First-principles data

* Cu2WP2Cl2, nanosheet: GGA-PBE (remark: doubtful) EA 3.71 eV
* low quartz (silicon dioxide), (0001)-oriented surface, 18.4 Å film: r²SCAN EA 4.56 eV [measured: SiO2 (phase not stated): electron affinity 0.9 eV]
* (11-20) rhombohedral RbGdSe2 surface (R-3m), 8.4 Å film: GGA-PBEsol EA 3.07 eV
* Sn2Pt2S7Se (Cm), sheet, 2 layers: PBE+D3(BJ) (remark: doubtful) EA 5.02 eV
* cuprite (dicopper oxide), (111)-oriented surface, 12.2 Å film: r²SCAN EA 4.08 eV [measured: Cu2O (cuprite, Pn-3m): electron affinity 3.1 eV (300 K, approximate value)]
* rhombohedral scandium(III) oxide (Sc2O3) (R-3c), (0001)-oriented surface, 4.7 Å film: vdW-DF2 EA 1.75 eV
* AuCrO2 (R-3m), (11-20) surface, 7.6 Å film: vdW-DF-C09 EA 4.40 eV
* (11-20) trigonal PbSiGe2 surface (P3m1), 4.2 Å film: GGA-PBE EA 4.32 eV
* (11-20) rhombohedral GaTaC2 surface (R3m), 3.4 Å film: PBE0@PBE EA 2.65 eV
* monoclinic HfZrSe4 (P2/c), nanosheet, 2 layers: r2SCAN+D3(BJ) EA 5.10 eV
* InAl2P3, slab cut parallel to the (010) plane, about 12 Å thick ({110} on the underlying cubic axes): HSE06@PBE EA 4.18 eV
* ScInAlN3 (P3m1), (11-20) surface, 7.9 Å film: PW91 EA 3.59 eV
* rhombohedral SnBiSbTe4 (R3m), nanosheet, 1 layer: LDA EA 4.45 eV
* ZrNCl (R-3m), sheet, 2 layers: rev-vdW-DF2 EA 4.94 eV
* GeBiAsSe4, nanosheet: r2SCAN+rVV10 (remark: doubtful) EA 4.84 eV
* (100) α-cadmium(II) sulfate surface, 9.9 Å film: HSE06@PBE EA 4.42 eV
* w-BN (P63mc), (11-20) surface, 5.1 Å film: GGA-PBEsol EA 2.78 eV [measured: BN (cubic, F-43m): electron affinity -0.3 eV]
* (11-20) rhombohedral MgZn4S5 surface (R3m), 7.8 Å film: GGA-PBE EA 3.53 eV
* LiGaO2 (Pna21), (100) surface, 8.1 Å film: LDA EA 4.14 eV
* (110) thortveitite-type cadmium pyroarsenate surface, 5.6 Å film: PBE+D3 EA 5.56 eV
* (100) orthorhombic InAlN2 surface (Pmn21), 9.9 Å film: LDA EA 4.52 eV
* orthorhombic HZO (HfZrO4) (Cmmm), (100)-oriented surface, 6.9 Å film: GGA-PBE EA 3.38 eV
* Hf3ZrSe8, sheet: HSE EA 4.85 eV
* MoWS4, sheet: r²SCAN EA 4.20 eV
* InAlB2Sb4 (Cm), (010) surface, 6.1 Å film: r²SCAN EA 3.90 eV
* rhombohedral lithium aluminum disulfide (LiAlS2) (R3m), (11-20)-oriented surface, 9.4 Å film: vdW-DF-cx EA 3.89 eV
* tetragonal WO3 (P4/ncc), (100) surface, 10.5 Å film: GGA-PBEsol EA 7.11 eV [measured: WO3 (P21/c): electron affinity 6.4 eV]
* (11-20) rhombohedral Mg4TeSe3 surface (R3m), 4.3 Å film: HSE EA 3.00 eV
* cadmium telluride (CdTe), slab cut parallel to the (110) plane, about 14 Å thick: optB88-vdW EA 4.08 eV
* (0001) rhombohedral ScInO3 surface (R-3), 18.9 Å film: LDA EA 3.48 eV
* platinum(IV) sulfide (PtS2), neutral vacancy on the platinum sublattice (V_{Pt}) in a sheet, under +2% of biaxial strain in its plane, 36-atom cell: HSE EA 4.81 eV
* monoclinic BiSb3Se2Te4 (Cm), nanosheet, 1 layer: PBE+D4 EA 4.29 eV